Calculated properties

crystal & symmetry & theory & remark & result \\
\hline
LiHgSeI & R3m & mBJ & doubtful & directional harmonic mean hole mass ⟨1/m$_{h}$*⟩⁻¹ 0.231 m_e \\
cubic manganese titanium fluoride MnTiF$_{6}$ & Fm$\bar{3}$m, No. 225 & r2SCAN & - & maximum spin magnetic moment on a single atom 4.404 μ_B \\